Computed values

Interstitial Ta in 2H-MoS2 (space group P63/mmc) was studied in DD-RSH-CAM (remark: this charge state isn't settled), where its nearest-neighbor Ta-S distance (charge state +3) equals 2.46 Å, its nearest-neighbor Ta-S distance (charge state +2) equals 2.48 Å, its nearest-neighbor Ta-S distance (charge state +1) equals 2.47 Å, its nearest-neighbor Ta-S distance (charge state 0) equals 2.24 Å and its nearest-neighbor Ta-S distance (charge state -1) equals 2.24 Å.
Within DFT-HSE06, Ta-for-W substitution in a suspended 2H Janus WSSe monolayer (remark: such sites, shapes and spins missed their lab check) is found to have a Ta–S bond length to the nearest neighbor (q = +1) of 2.43 Å, a Ta Bader charge, charge state +1 of 1.79 e, a total magnetic moment (spin only) in charge state 0 of 1 μB, a Ta–S bond length to the nearest neighbor (q = 0) of 2.42 Å, a Ta Bader charge, charge state 0 of 1.77 e and a total magnetic moment (spin only) in charge state -1 of 0.0 μB.
Within DD-RSH-CAM, the point defect Ta_i in CdI2-type HfS2 (remark: this charge state isn't settled) is found to have a nearest-neighbor Ta-S distance (charge state +5) of 2.44 Å, a nearest-neighbor Ta-S distance (charge state +4) of 2.45 Å, a nearest-neighbor Ta-S distance (charge state +3) of 2.49 Å, a nearest-neighbor Ta-S distance (charge state +2) of 2.52 Å, a nearest-neighbor Ta-S distance (charge state +1) of 2.52 Å and a nearest-neighbor Ta-S distance (charge state 0) of 2.52 Å.